First-principles data

triclinic C20H8F2Mn2O8S2 (P-1) / HSE06 / calculated bandgap energy 3.21 eV
cubic PdRb2H6 (Fm-3m), (001) plane strained biaxially by +0.5% / GW (G₀W₀@r²SCAN) / calculated bandgap energy 6.17 eV
AgInSn (F-43m), on the lattice of CuInSn / HSE06 / calculated bandgap energy 0.00 eV
cubic NaRb2NF6 (Fm-3m) / HSE06 / calculated bandgap energy 4.25 eV
tetragonal Ni2NpGe2 (P4/mmm) / LDA / calculated bandgap energy 0.00 eV
tetragonal Fe5NbHf4 (P4/mmm), moments aligned ferromagnetically / BLYP / calculated bandgap energy 0.00 eV
orthorhombic CuNi6Ti5 (Immm) / HSE06 / calculated bandgap energy 0.00 eV
trigonal In4Cu4AgNi3 (P3m1) / PBEsol / calculated bandgap energy 0.00 eV
Hg3Zn2S5 (I-4m2) / HSE06 / calculated bandgap energy 1.28 eV
Ti2SiGeO8 (Pmma), on the lattice of Sn2SiGeO8 / HSE06 / calculated bandgap energy 2.64 eV
rhombohedral Pd6Ta7 (R-3m), at the lattice parameters of Ta7Ag6 / r2SCAN / calculated bandgap energy 0.00 eV
trigonal PtSnTiSe6 (P3m1) / HSE06+D3(BJ) (remark: doubtful) / calculated bandgap energy 0.36 eV
Ga4AlInN6 (R3) / HSE06 / calculated bandgap energy 3.01 eV
GaAl3P2As2 (Amm2) / HISS / calculated bandgap energy 2.21 eV
rhombohedral In2ScBN4 (R3m) / HSE06 / calculated bandgap energy 1.53 eV
Sc3SiS2 (Immm), -1% biaxial strain in the (001) plane / HSE06 / calculated bandgap energy 0.00 eV
ordered SnSe0.5Te0.5, sheet / HSE06 / calculated bandgap energy 0.85 eV
rhombohedral ScSiSe3 (R-3), (0001) plane strained biaxially by +3% / rev-vdW-DF2 / calculated bandgap energy 1.07 eV
Ac2SeTeH2 (P-3m1) / M06-SX / calculated bandgap energy 3.03 eV
hexagonal ScTe (scandium monotelluride) (P63/mmc), (10-10) plane strained biaxially by +1.5% / PBEsol / calculated bandgap energy 0.00 eV
tetragonal Ga3Ag4ZnSr2 (P-4m2) / vdW-DF2 / calculated bandgap energy 0.00 eV
monoclinic Hg4Mg2Se4TeS (Cm) / PBEsol+D3(BJ) (remark: doubtful: so small a gap may close between the k-points) / calculated bandgap energy 0.06 eV
trigonal Zn3Be3S4Te2 (P3m1), (0001) plane strained biaxially by +0.75% / PBEsol / calculated bandgap energy 1.36 eV
PbCdSTe (R3m), +1.5% biaxial strain in the (0001) plane / r2SCAN / calculated bandgap energy 0.48 eV
rhombohedral SnBaK2I6 (R3), at 2 gigapascals / r2SCAN / calculated bandgap energy 3.22 eV
tetragonal Pd11Hf9 (I4/m) / HISS / calculated bandgap energy 0.00 eV
trigonal SnHfSe2Te2 (P3m1), at 1.5 gigapascals / HSE06+D3(BJ) / calculated bandgap energy 0.00 eV
CsS3 (P-1) / r²SCANh / calculated bandgap energy 2.43 eV
monoclinic AlInAsSb (P21/m), at the lattice parameters of InAlPSb / LDA / calculated bandgap energy 0.00 eV
orthorhombic AlGaIn2N4 (Amm2), [100] axis strained uniaxially by -0.5% / HSE06 / calculated bandgap energy 1.87 eV
La3Cu2Cd4 (C2/m), on the lattice of La3Cu2Zn4 / HSE06 / calculated bandgap energy 0.00 eV
orthorhombic LiYBaSSe2 (Cmcm) / r2SCAN / calculated bandgap energy 1.97 eV